Simulation summary

| formula | case | functional | result |
|---|---|---|---|
| intermediate in the aqueous cleavage of the B-O bond of [B(OH)2F-OSiH3]⁻ (a cluster model of borosilicate glass) by water (helped by H3PO4) | 3 further explicit waters, etchant at 1 mol/L, dissociative path; at this point: with the bond broken and nothing in its place | B3LYP-D4/C-PCM | B–O(leaving group) distance 4.581 angstrom |
| second transition state in the aqueous cleavage of the B-O bond of B(OH)2-OSi(OH)3 (a cluster model of borosilicate glass) by water (helped by ethylenediamine) | 3 further explicit waters, etchant at 1 mol/L, associative path; at this point: 2 H transfers | B3LYP-D4/C-PCM | B–O(leaving group) distance 1.453 angstrom; abs(ν_imag) 1098 1/cm |
| third transition state in the aqueous cleavage of the B-O bond of B(OH)2-OPO(OH)2 (a cluster model of borophosphosilicate glass) by water (helped by H3PO4) | 3 further explicit waters, etchant at 1 mol/L, associative path; at this point: B-O breaks | B3LYP-D4/C-PCM | B–O(leaving group) distance 1.878 angstrom; abs(ν_imag) 196 1/cm |
| second transition state in the aqueous cleavage of the B-O bond of B(OH)2-OSi(OH)3 (a cluster model of borosilicate glass) by NH2O⁻ | 3 further explicit waters, etchant at 1 mol/L, associative path; at this point: B-O breaks | B3LYP-D4/C-PCM | B–O(leaving group) distance 2.150 angstrom; abs(ν_imag) 172 1/cm |
| second transition state for B–O bond cleavage in B(OH)2-OB(OH)2 (B2O3 cluster model) by HF in aqueous solution | 3 further explicit waters, etchant at 1 mol/L, associative path; at this point: H transfer | B3LYP-D4/C-PCM | B–O(leaving group) distance 1.551 angstrom; abs(ν_imag) 379 1/cm |
| second transition state in the aqueous cleavage of the B-O bond of B(OH)2-OSi(OH)3 (a cluster model of borosilicate glass) by H2SO4 | 3 further explicit waters, etchant at 1 mol/L, its parts already together, associative path; at this point: 2 H transfers | B3LYP-D4/C-PCM | B–O(leaving group) distance 1.535 angstrom; abs(ν_imag) 408 1/cm |
| first transition state in the aqueous cleavage of the B-O bond of B(OH)2-OB(OH)2 (a cluster model of B2O3) by acid hydrolysis with H3O⁺ | 3 further explicit waters, etchant at 1 mol/L, associative path; at this point: B-O forms | B3LYP-D4/C-PCM | B–O(leaving group) distance 1.398 angstrom; abs(ν_imag) 227 1/cm; internuclear distance of the nascent B–O bond 1.949 angstrom; ∠(forming bond, bond to LG) 100 deg |
| the intermediate in the aqueous cleavage of the B-O bond of [B(OH)2F-OSiH3]⁻ (a cluster model of borosilicate glass) by acid hydrolysis with H3O⁺ | 3 further explicit waters, etchant at 1 mol/L, dissociative path; at this point: with the bond broken and nothing in its place | B3LYP-D4/C-PCM | B–O(leaving group) distance 4.072 angstrom |
| first intermediate in the aqueous cleavage of the B-O bond of B(OH)2-OSi(OH)3 (a cluster model of borosilicate glass) by H3PO4 with H3O⁺ | 3 further explicit waters, etchant at 1 mol/L, its parts already together, associative path; at this point: adduct | B3LYP-D4/C-PCM | B–O(leaving group) distance 1.437 angstrom |
| gaseous B(O)H | name: hydridooxoboron | ωB97X-D3(BJ) | B-O internuclear distance 1.200 angstrom; B-H internuclear distance 1.173 angstrom; ∠H–B–O 180 deg |
| gaseous B(OH)2 | - | PBE0-D3(BJ) | B-O bond length (central atom to ligand) 1.348 angstrom; q(B) of the central atom, IAO 0.38 e; Bader charge of the central B atom 1.62 e |
| the second transition state in the aqueous cleavage of the B-O bond of B(OH)2-OSi(OH)3 (a cluster model of borosilicate glass) by acetic acid | 3 further explicit waters, etchant at 1 mol/L, associative path; at this point: H transfer | B3LYP-D4/C-PCM | B–O(leaving group) distance 1.561 angstrom; abs(ν_imag) 320 1/cm |